Task: estimate the Boltzmann equation in PET-MAD, on a structure that the potential relaxed and DFT didn't result for TlCu2SbS4 (Ama2) (temperature: 300).
Answer: mean lattice thermal conductivity at 300 K by the Boltzmann equation in a learned potential 0.65 W/(m K), lattice thermal conductivity in its best direction at 300 K by the Boltzmann equation in a learned potential 0.76 W/(m K), lattice thermal conductivity in its worst direction at 300 K by the Boltzmann equation in a learned potential 0.59 W/(m K), ratio of the best direction's lattice thermal conductivity to the worst's at 300 K by the Boltzmann equation in a learned potential 1.29, mean lattice thermal conductivity with one isotope of each element at 300 K by the Boltzmann equation in a learned potential 0.65 W/(m K) and mean width of the phonons, as a share of their frequency, at 300 K by the Boltzmann equation in a learned potential 6.32 %

Task: estimate the Boltzmann equation in PET-MAD, on a structure that the potential relaxed and DFT didn't result for CuBe3BS5 (P1) (temperature: 300).
Answer: mean lattice thermal conductivity at 300 K by the Boltzmann equation in a learned potential 16.03 W/(m K), lattice thermal conductivity in its best direction at 300 K by the Boltzmann equation in a learned potential 17.55 W/(m K), lattice thermal conductivity in its worst direction at 300 K by the Boltzmann equation in a learned potential 14.86 W/(m K), ratio of the best direction's lattice thermal conductivity to the worst's at 300 K by the Boltzmann equation in a learned potential 1.18, mean lattice thermal conductivity with one isotope of each element at 300 K by the Boltzmann equation in a learned potential 16.25 W/(m K) and mean width of the phonons, as a share of their frequency, at 300 K by the Boltzmann equation in a learned potential 0.84 %

Task: estimate the Boltzmann equation in PET-OMat, on a structure that the potential relaxed and DFT didn't result for Li3Ti4Ni4In3Pb (R3m) (temperature: 300).
Answer: mean lattice thermal conductivity at 300 K by the Boltzmann equation in a learned potential 4.59 W/(m K), lattice thermal conductivity in its best direction at 300 K by the Boltzmann equation in a learned potential 4.71 W/(m K), lattice thermal conductivity in its worst direction at 300 K by the Boltzmann equation in a learned potential 4.35 W/(m K), ratio of the best direction's lattice thermal conductivity to the worst's at 300 K by the Boltzmann equation in a learned potential 1.08, mean lattice thermal conductivity with one isotope of each element at 300 K by the Boltzmann equation in a learned potential 4.65 W/(m K) and mean width of the phonons, as a share of their frequency, at 300 K by the Boltzmann equation in a learned potential 0.97 %

Task: estimate the Boltzmann equation in PET-MAD, on a structure that the potential relaxed and DFT didn't result for KB5C (P4mm) (temperature: 300).
Answer: mean lattice thermal conductivity at 300 K by the Boltzmann equation in a learned potential 40.49 W/(m K), lattice thermal conductivity in its best direction at 300 K by the Boltzmann equation in a learned potential 43.61 W/(m K), lattice thermal conductivity in its worst direction at 300 K by the Boltzmann equation in a learned potential 38.92 W/(m K), ratio of the best direction's lattice thermal conductivity to the worst's at 300 K by the Boltzmann equation in a learned potential 1.12, mean lattice thermal conductivity with one isotope of each element at 300 K by the Boltzmann equation in a learned potential 45.20 W/(m K) and mean width of the phonons, as a share of their frequency, at 300 K by the Boltzmann equation in a learned potential 0.60 %

Q: What does Boltzmann equation in PET-OMat, on a structure that the potential relaxed and DFT didn't give for NaNdTe2 (R-3m) (temperature: 300)?
A: The mean lattice thermal conductivity at 300 K by the Boltzmann equation in a learned potential is 1.36 W/(m K), the lattice thermal conductivity in its best direction at 300 K by the Boltzmann equation in a learned potential is 1.66 W/(m K), the lattice thermal conductivity in its worst direction at 300 K by the Boltzmann equation in a learned potential is 0.76 W/(m K), the ratio of the best direction's lattice thermal conductivity to the worst's at 300 K by the Boltzmann equation in a learned potential is 2.19, the mean lattice thermal conductivity with one isotope of each element at 300 K by the Boltzmann equation in a learned potential is 1.37 W/(m K) and the mean width of the phonons, as a share of their frequency, at 300 K by the Boltzmann equation in a learned potential is 4.37 %.

Q: What does Boltzmann equation in PET-MAD, on a structure that the potential relaxed and DFT didn't give for platinum monosulfide (P6222) (temperature: 300)?
A: The mean lattice thermal conductivity at 300 K by the Boltzmann equation in a learned potential is 31.04 W/(m K), the lattice thermal conductivity in its best direction at 300 K by the Boltzmann equation in a learned potential is 32.26 W/(m K), the lattice thermal conductivity in its worst direction at 300 K by the Boltzmann equation in a learned potential is 28.62 W/(m K), the ratio of the best direction's lattice thermal conductivity to the worst's at 300 K by the Boltzmann equation in a learned potential is 1.13, the mean lattice thermal conductivity with one isotope of each element at 300 K by the Boltzmann equation in a learned potential is 32.23 W/(m K) and the mean width of the phonons, as a share of their frequency, at 300 K by the Boltzmann equation in a learned potential is 0.41 %.

Q: What does Boltzmann equation in PET-MAD, on a structure that the potential relaxed and DFT didn't give for Zn2VN3 (Imm2) (temperature: 300)?
A: The mean lattice thermal conductivity at 300 K by the Boltzmann equation in a learned potential is 46.92 W/(m K), the lattice thermal conductivity in its best direction at 300 K by the Boltzmann equation in a learned potential is 48.65 W/(m K), the lattice thermal conductivity in its worst direction at 300 K by the Boltzmann equation in a learned potential is 44.73 W/(m K), the ratio of the best direction's lattice thermal conductivity to the worst's at 300 K by the Boltzmann equation in a learned potential is 1.09, the mean lattice thermal conductivity with one isotope of each element at 300 K by the Boltzmann equation in a learned potential is 50.47 W/(m K) and the mean width of the phonons, as a share of their frequency, at 300 K by the Boltzmann equation in a learned potential is 0.91 %.

Q: What does Boltzmann equation in PET-MAD, on a structure that the potential relaxed and DFT didn't give for CdNiPd2O6 (Cmmm) (temperature: 300)?
A: The mean lattice thermal conductivity at 300 K by the Boltzmann equation in a learned potential is 25.54 W/(m K), the lattice thermal conductivity in its best direction at 300 K by the Boltzmann equation in a learned potential is 30.33 W/(m K), the lattice thermal conductivity in its worst direction at 300 K by the Boltzmann equation in a learned potential is 21.90 W/(m K), the ratio of the best direction's lattice thermal conductivity to the worst's at 300 K by the Boltzmann equation in a learned potential is 1.39, the mean lattice thermal conductivity with one isotope of each element at 300 K by the Boltzmann equation in a learned potential is 26.35 W/(m K) and the mean width of the phonons, as a share of their frequency, at 300 K by the Boltzmann equation in a learned potential is 0.85 %.

Q: What does Boltzmann equation in PET-MAD, on a structure that the potential relaxed and DFT didn't give for ScAl2TiO6 (R3) (temperature: 300, grain: 20)?
A: The mean lattice thermal conductivity at 300 K by the Boltzmann equation in a learned potential is 11.49 W/(m K), the lattice thermal conductivity in its best direction at 300 K by the Boltzmann equation in a learned potential is 11.92 W/(m K), the lattice thermal conductivity in its worst direction at 300 K by the Boltzmann equation in a learned potential is 10.64 W/(m K), the ratio of the best direction's lattice thermal conductivity to the worst's at 300 K by the Boltzmann equation in a learned potential is 1.12, the mean lattice thermal conductivity with one isotope of each element at 300 K by the Boltzmann equation in a learned potential is 11.53 W/(m K) and the mean width of the phonons, as a share of their frequency, at 300 K by the Boltzmann equation in a learned potential is 1.42 %.

Task: estimate the Boltzmann equation in PET-MAD, on a structure that the potential relaxed and DFT didn't result for ZnBeTe2 (P-4m2) (temperature: 300).
Answer: mean lattice thermal conductivity at 300 K by the Boltzmann equation in a learned potential 20.39 W/(m K), lattice thermal conductivity in its best direction at 300 K by the Boltzmann equation in a learned potential 22.35 W/(m K), lattice thermal conductivity in its worst direction at 300 K by the Boltzmann equation in a learned potential 16.46 W/(m K), ratio of the best direction's lattice thermal conductivity to the worst's at 300 K by the Boltzmann equation in a learned potential 1.36, mean lattice thermal conductivity with one isotope of each element at 300 K by the Boltzmann equation in a learned potential 21.92 W/(m K) and mean width of the phonons, as a share of their frequency, at 300 K by the Boltzmann equation in a learned potential 0.70 %

Task: estimate the Boltzmann equation in PET-MAD, on a structure that the potential relaxed and DFT didn't result for CaZr2CoNiBi2Sb (P3m1) (temperature: 300).
Answer: mean lattice thermal conductivity at 300 K by the Boltzmann equation in a learned potential 4.74 W/(m K), lattice thermal conductivity in its best direction at 300 K by the Boltzmann equation in a learned potential 5.80 W/(m K), lattice thermal conductivity in its worst direction at 300 K by the Boltzmann equation in a learned potential 2.62 W/(m K), ratio of the best direction's lattice thermal conductivity to the worst's at 300 K by the Boltzmann equation in a learned potential 2.22, mean lattice thermal conductivity with one isotope of each element at 300 K by the Boltzmann equation in a learned potential 4.79 W/(m K) and mean width of the phonons, as a share of their frequency, at 300 K by the Boltzmann equation in a learned potential 0.70 %

Q: What does Boltzmann equation in PET-MAD, on a structure that the potential relaxed and DFT didn't give for TiSn2O6 (P42/mnm) (temperature: 300)?
A: The mean lattice thermal conductivity at 300 K by the Boltzmann equation in a learned potential is 19.12 W/(m K), the lattice thermal conductivity in its best direction at 300 K by the Boltzmann equation in a learned potential is 20.34 W/(m K), the lattice thermal conductivity in its worst direction at 300 K by the Boltzmann equation in a learned potential is 18.52 W/(m K), the ratio of the best direction's lattice thermal conductivity to the worst's at 300 K by the Boltzmann equation in a learned potential is 1.10, the mean lattice thermal conductivity with one isotope of each element at 300 K by the Boltzmann equation in a learned potential is 19.62 W/(m K) and the mean width of the phonons, as a share of their frequency, at 300 K by the Boltzmann equation in a learned potential is 1.30 %.

Q: What does Boltzmann equation in PET-MAD, on a structure that the potential relaxed and DFT didn't give for LuGaO3 (P63cm) (temperature: 300)?
A: The mean lattice thermal conductivity at 300 K by the Boltzmann equation in a learned potential is 13.66 W/(m K), the lattice thermal conductivity in its best direction at 300 K by the Boltzmann equation in a learned potential is 15.69 W/(m K), the lattice thermal conductivity in its worst direction at 300 K by the Boltzmann equation in a learned potential is 12.64 W/(m K), the ratio of the best direction's lattice thermal conductivity to the worst's at 300 K by the Boltzmann equation in a learned potential is 1.24, the mean lattice thermal conductivity with one isotope of each element at 300 K by the Boltzmann equation in a learned potential is 13.77 W/(m K) and the mean width of the phonons, as a share of their frequency, at 300 K by the Boltzmann equation in a learned potential is 1.95 %.

Task: estimate the Boltzmann equation in PET-MAD, on a structure that the potential relaxed and DFT didn't result for TiGe2O6 (P42/mnm) (temperature: 300).
Answer: mean lattice thermal conductivity at 300 K by the Boltzmann equation in a learned potential 19.84 W/(m K), lattice thermal conductivity in its best direction at 300 K by the Boltzmann equation in a learned potential 23.95 W/(m K), lattice thermal conductivity in its worst direction at 300 K by the Boltzmann equation in a learned potential 17.79 W/(m K), ratio of the best direction's lattice thermal conductivity to the worst's at 300 K by the Boltzmann equation in a learned potential 1.35, mean lattice thermal conductivity with one isotope of each element at 300 K by the Boltzmann equation in a learned potential 20.27 W/(m K) and mean width of the phonons, as a share of their frequency, at 300 K by the Boltzmann equation in a learned potential 1.50 %

Q: What does Boltzmann equation in PET-MAD, on a structure that the potential relaxed and DFT didn't give for Tl2Ba2Mg11Sb2F34 (P-1) (temperature: 300)?
A: The mean lattice thermal conductivity at 300 K by the Boltzmann equation in a learned potential is 1.22 W/(m K), the lattice thermal conductivity in its best direction at 300 K by the Boltzmann equation in a learned potential is 1.38 W/(m K), the lattice thermal conductivity in its worst direction at 300 K by the Boltzmann equation in a learned potential is 1.07 W/(m K), the ratio of the best direction's lattice thermal conductivity to the worst's at 300 K by the Boltzmann equation in a learned potential is 1.29, the mean lattice thermal conductivity with one isotope of each element at 300 K by the Boltzmann equation in a learned potential is 1.22 W/(m K) and the mean width of the phonons, as a share of their frequency, at 300 K by the Boltzmann equation in a learned potential is 3.74 %.

Task: estimate the Boltzmann equation in PET-MAD, on a structure that the potential relaxed and DFT didn't result for KZnGaAl2P4 (P3m1) (temperature: 300).
Answer: mean lattice thermal conductivity at 300 K by the Boltzmann equation in a learned potential 12.72 W/(m K), lattice thermal conductivity in its best direction at 300 K by the Boltzmann equation in a learned potential 18.00 W/(m K), lattice thermal conductivity in its worst direction at 300 K by the Boltzmann equation in a learned potential 2.15 W/(m K), ratio of the best direction's lattice thermal conductivity to the worst's at 300 K by the Boltzmann equation in a learned potential 8.38, mean lattice thermal conductivity with one isotope of each element at 300 K by the Boltzmann equation in a learned potential 13.27 W/(m K) and mean width of the phonons, as a share of their frequency, at 300 K by the Boltzmann equation in a learned potential 0.72 %

Q: What does Boltzmann equation in PET-MAD, on a structure that the potential relaxed and DFT didn't give for KTaSe2 (P63/mmc) (temperature: 300)?
A: The mean lattice thermal conductivity at 300 K by the Boltzmann equation in a learned potential is 6.54 W/(m K), the lattice thermal conductivity in its best direction at 300 K by the Boltzmann equation in a learned potential is 8.45 W/(m K), the lattice thermal conductivity in its worst direction at 300 K by the Boltzmann equation in a learned potential is 2.72 W/(m K), the ratio of the best direction's lattice thermal conductivity to the worst's at 300 K by the Boltzmann equation in a learned potential is 3.11, the mean lattice thermal conductivity with one isotope of each element at 300 K by the Boltzmann equation in a learned potential is 6.66 W/(m K) and the mean width of the phonons, as a share of their frequency, at 300 K by the Boltzmann equation in a learned potential is 0.90 %.

Task: estimate the Boltzmann equation in PET-MAD, on a structure that the potential relaxed and DFT didn't result for Co2Sn3Te2S (P-1) (temperature: 300).
Answer: mean lattice thermal conductivity at 300 K by the Boltzmann equation in a learned potential 4.20 W/(m K), lattice thermal conductivity in its best direction at 300 K by the Boltzmann equation in a learned potential 5.10 W/(m K), lattice thermal conductivity in its worst direction at 300 K by the Boltzmann equation in a learned potential 3.38 W/(m K), ratio of the best direction's lattice thermal conductivity to the worst's at 300 K by the Boltzmann equation in a learned potential 1.51, mean lattice thermal conductivity with one isotope of each element at 300 K by the Boltzmann equation in a learned potential 4.28 W/(m K) and mean width of the phonons, as a share of their frequency, at 300 K by the Boltzmann equation in a learned potential 0.87 %

Task: estimate the Boltzmann equation in PET-MAD, on a structure that the potential relaxed and DFT didn't result for Rb3In3Ge12Si8 (Pm-3n) (temperature: 300).
Answer: mean lattice thermal conductivity at 300 K by the Boltzmann equation in a learned potential 2.27 W/(m K), lattice thermal conductivity in its best direction at 300 K by the Boltzmann equation in a learned potential 2.27 W/(m K), lattice thermal conductivity in its worst direction at 300 K by the Boltzmann equation in a learned potential 2.27 W/(m K), ratio of the best direction's lattice thermal conductivity to the worst's at 300 K by the Boltzmann equation in a learned potential 1.00, mean lattice thermal conductivity with one isotope of each element at 300 K by the Boltzmann equation in a learned potential 2.31 W/(m K) and mean width of the phonons, as a share of their frequency, at 300 K by the Boltzmann equation in a learned potential 1.73 %

Task: estimate the Boltzmann equation in PET-MAD, on a structure that the potential relaxed and DFT didn't result for Ba3Sr3Cu3Sn3SbSe16 (R3c) (temperature: 300).
Answer: mean lattice thermal conductivity at 300 K by the Boltzmann equation in a learned potential 0.57 W/(m K), lattice thermal conductivity in its best direction at 300 K by the Boltzmann equation in a learned potential 0.64 W/(m K), lattice thermal conductivity in its worst direction at 300 K by the Boltzmann equation in a learned potential 0.54 W/(m K), ratio of the best direction's lattice thermal conductivity to the worst's at 300 K by the Boltzmann equation in a learned potential 1.18, mean lattice thermal conductivity with one isotope of each element at 300 K by the Boltzmann equation in a learned potential 0.57 W/(m K) and mean width of the phonons, as a share of their frequency, at 300 K by the Boltzmann equation in a learned potential 4.17 %

Q: What does Boltzmann equation in PET-MAD, on a structure that the potential relaxed and DFT didn't give for aluminium fluoride (Im-3) (temperature: 300)?
A: The mean lattice thermal conductivity at 300 K by the Boltzmann equation in a learned potential is 13.83 W/(m K), the lattice thermal conductivity in its best direction at 300 K by the Boltzmann equation in a learned potential is 13.83 W/(m K), the lattice thermal conductivity in its worst direction at 300 K by the Boltzmann equation in a learned potential is 13.83 W/(m K), the ratio of the best direction's lattice thermal conductivity to the worst's at 300 K by the Boltzmann equation in a learned potential is 1.00, the mean lattice thermal conductivity with one isotope of each element at 300 K by the Boltzmann equation in a learned potential is 13.83 W/(m K) and the mean width of the phonons, as a share of their frequency, at 300 K by the Boltzmann equation in a learned potential is 1.34 %.
In the lab, AlF3 (phase not stated) shows a thermal conductivity of 0.31 W/(m K) (cross-plane, 0.194-0.544 um film on sapphire).

Task: estimate the Boltzmann equation in PET-MAD, on a structure that the potential relaxed and DFT didn't result for Zn2TeSe (P-4m2) (temperature: 300).
Answer: mean lattice thermal conductivity at 300 K by the Boltzmann equation in a learned potential 15.45 W/(m K), lattice thermal conductivity in its best direction at 300 K by the Boltzmann equation in a learned potential 15.64 W/(m K), lattice thermal conductivity in its worst direction at 300 K by the Boltzmann equation in a learned potential 15.07 W/(m K), ratio of the best direction's lattice thermal conductivity to the worst's at 300 K by the Boltzmann equation in a learned potential 1.04, mean lattice thermal conductivity with one isotope of each element at 300 K by the Boltzmann equation in a learned potential 16.13 W/(m K) and mean width of the phonons, as a share of their frequency, at 300 K by the Boltzmann equation in a learned potential 0.91 %

Task: estimate the Boltzmann equation in PET-MAD, on a structure that the potential relaxed and DFT didn't result for KZnAs (P63/mmc) (temperature: 300).
Answer: mean lattice thermal conductivity at 300 K by the Boltzmann equation in a learned potential 4.79 W/(m K), lattice thermal conductivity in its best direction at 300 K by the Boltzmann equation in a learned potential 6.38 W/(m K), lattice thermal conductivity in its worst direction at 300 K by the Boltzmann equation in a learned potential 1.61 W/(m K), ratio of the best direction's lattice thermal conductivity to the worst's at 300 K by the Boltzmann equation in a learned potential 3.96, mean lattice thermal conductivity with one isotope of each element at 300 K by the Boltzmann equation in a learned potential 4.89 W/(m K) and mean width of the phonons, as a share of their frequency, at 300 K by the Boltzmann equation in a learned potential 1.51 %

Q: What does Boltzmann equation in PET-OMat, on a structure that the potential relaxed and DFT didn't give for nickel(II) carbonate (R-3c) (temperature: 300)?
A: The mean lattice thermal conductivity at 300 K by the Boltzmann equation in a learned potential is 11.13 W/(m K), the lattice thermal conductivity in its best direction at 300 K by the Boltzmann equation in a learned potential is 11.26 W/(m K), the lattice thermal conductivity in its worst direction at 300 K by the Boltzmann equation in a learned potential is 11.07 W/(m K), the ratio of the best direction's lattice thermal conductivity to the worst's at 300 K by the Boltzmann equation in a learned potential is 1.02, the mean lattice thermal conductivity with one isotope of each element at 300 K by the Boltzmann equation in a learned potential is 11.37 W/(m K) and the mean width of the phonons, as a share of their frequency, at 300 K by the Boltzmann equation in a learned potential is 1.14 %.